Calculated properties

compound; space group; case; theory; remark; result
ordered Ge₃.₅Si₁.₅C₂; #8; neutral V_{Ge} defect (site 5 of 7), 42-atom simulation cell; r²SCAN; -; density of states N(E) averaged over approximately EF ± 0.4 eV 0.156 states/eV per atom
Pt3Ag; P-6m2; Mg substituting for Ag, 1 in 9; PBEsol; -; density of states N(E) averaged over approximately EF ± 0.4 eV 1.085 states/eV per atom
CrB-type ScSi; Cmcm; Bi substituting for Sc, 7.14% Bi; WC; -; density of states N(E) averaged over approximately EF ± 0.4 eV 0.531 states/eV per atom
Mg₂RuSn; #194; neutral Sn_{Mg} defect, 32-atom simulation cell; PBEsol; doubtful: the average over energy may be far from the value at the Fermi level itself, and can even change the other way; density of states N(E) averaged over approximately EF ± 0.4 eV 0.567 states/eV per atom
Nb₃N₂; #167; neutral V_{N} defect, 40-atom simulation cell; HSE12s; -; density of states N(E) averaged over approximately EF ± 0.4 eV 0.358 states/eV per atom
TaMoN; #129; Sn_{Ta} defect, substituted fraction x = 1/8; TASK; -; density of states N(E) averaged over approximately EF ± 0.4 eV 0.268 states/eV per atom
Hf2Zr2S5Te3; -; Cl substituting for S (site 3 of 5) in a sheet, 1 in 15; r²SCAN; -; density of states N(E) averaged over approximately EF ± 0.4 eV 0.212 states/eV per atom
PtPd3Ga4; R3; -; r²SCAN+SOC; -; density of states N(E) averaged over approximately EF ± 0.4 eV 0.248 states/eV per atom
ordered Sn₀.₂₅Ge₀.₇₅; #166; Si_{Sn} defect, substituted fraction x = 1/8; HSE06; -; density of states N(E) averaged over approximately EF ± 0.4 eV 0.038 states/eV per atom
rubidium hexachlorotechnetate(IV); #225; Br_{Cl} defect, substituted fraction x = 1/24; vdW-DF2; -; density of states N(E) averaged over approximately EF ± 0.4 eV 0.879 states/eV per atom
Mo₂ReS₅Te; #8; Sb_{Te} defect, substituted fraction x = 1/4; HISS; -; density of states N(E) averaged over approximately EF ± 0.4 eV 0.123 states/eV per atom
Mg₂Ir₅B₂As; #127; Ga_{B} defect, substituted fraction x = 1/12; rev-vdW-DF2; -; density of states N(E) averaged over approximately EF ± 0.4 eV 0.311 states/eV per atom
Hf₂WAl₃; #166; Sn_{Al} defect, substituted fraction x = 1/12; PBEsol; -; density of states N(E) averaged over approximately EF ± 0.4 eV 0.619 states/eV per atom
Zr₂Ta₂MoC₅; #12; neutral Cᵢ defect, 30-atom simulation cell; HSE03; -; density of states N(E) averaged over approximately EF ± 0.4 eV 0.275 states/eV per atom
MgPd₆Zn₅; #65; neutral V_{Zn} defect (site 2 of 3), 36-atom simulation cell; HSE06; -; density of states N(E) averaged over approximately EF ± 0.4 eV 0.188 states/eV per atom
Ti₂IrGe₂; #12; Sb_{Ge} defect (4-fold site), substituted fraction x = 1/12; MS1; -; density of states N(E) averaged over approximately EF ± 0.4 eV 0.588 states/eV per atom
HfPd₃; #221; Ti_{Hf} defect, substituted fraction x = 1/8; PBEsol; doubtful: the average over energy may be far from the value at the Fermi level itself, and can even change the other way; density of states N(E) averaged over approximately EF ± 0.4 eV 0.381 states/eV per atom
Ti₂MnIr₂CoAl₂; #115; Zn_{Mn} defect, substituted fraction x = 1/4; r²SCAN; doubtful; "density of states N(E) averaged over approximately EF ± 0.4 eV 0.322 states/eV per atom; spin polarisation in the vicinity of the Fermi level 64.20 %; net spin magnetization integrated over the cell 0.905 μB; largest local spin magnetic moment μ_spin 3.453 μB"
MoB; C2/c; -; PBEsol; -; density of states N(E) averaged over approximately EF ± 0.4 eV 0.429 states/eV per atom
P-Ti₃AlC; -; O_{C} defect, substituted fraction x = 1/8; r²SCAN; -; density of states N(E) averaged over approximately EF ± 0.4 eV 0.738 states/eV per atom
tetragonal spinel nickel rhodite; -; -; r²SCAN; doubtful: the run may have ended in a false, metastable or unconverged electronic or spin state; "density of states N(E) averaged over approximately EF ± 0.4 eV 0.368 states/eV per atom; spin polarisation in the vicinity of the Fermi level -93.39 %"
ZnMnAsO; #129; neutral Oᵢ defect, 32-atom simulation cell; WC; -; "density of states N(E) averaged over approximately EF ± 0.4 eV 0.391 states/eV per atom; spin polarisation in the vicinity of the Fermi level 2.15 %; largest local spin magnetic moment μ_spin 4.152 μB"
TiPt₆Sn; #123; neutral Pt_{Sn} defect, 32-atom simulation cell; r²SCAN+D3(BJ)+SOC; -; density of states N(E) averaged over approximately EF ± 0.4 eV 0.554 states/eV per atom
Ta10Ge7; P-31m; -; optB88-vdW; -; density of states N(E) averaged over approximately EF ± 0.4 eV 0.466 states/eV per atom
In₃S₄; #2; -; HSE06; -; density of states N(E) averaged over approximately EF ± 0.4 eV 0.154 states/eV per atom
La₃Te₂S; #164; -; HSE06; -; density of states N(E) averaged over approximately EF ± 0.4 eV 0.516 states/eV per atom
Zr₃Ta₄C₇; #1; neutral V_{C} defect (site 3 of 7), 42-atom simulation cell; HSE06; -; density of states N(E) averaged over approximately EF ± 0.4 eV 0.204 states/eV per atom
Nb₂Ru₃Ni₃Al₄; #1; neutral V_{Al} defect (next to 5 Al, 1 Nb, 4 Ni and 4 Ru), 36-atom simulation cell; WC; -; density of states N(E) averaged over approximately EF ± 0.4 eV 0.537 states/eV per atom
PtPd₂Al; #69; neutral Al_{Pd} defect (12-fold site), 32-atom simulation cell; HSE06; -; density of states N(E) averaged over approximately EF ± 0.4 eV 0.316 states/eV per atom
LuAgSn; #189; Au_{Ag} defect, with 16.7% gold; optB86b-vdW; -; density of states N(E) averaged over approximately EF ± 0.4 eV 0.201 states/eV per atom
orthorhombic palladium monosilicide; -; Ge_{Si} defect, substituted fraction x = 1/16; r²SCAN; -; density of states N(E) averaged over approximately EF ± 0.4 eV 0.265 states/eV per atom
FeIr₃; #221; Au_{Fe} defect, substituted fraction x = 1/8; r²SCAN; -; "density of states N(E) averaged over approximately EF ± 0.4 eV 0.953 states/eV per atom; spin polarisation in the vicinity of the Fermi level 18.52 %; net spin magnetization integrated over the cell 26.26 μB; largest local spin magnetic moment μ_spin 3.309 μB"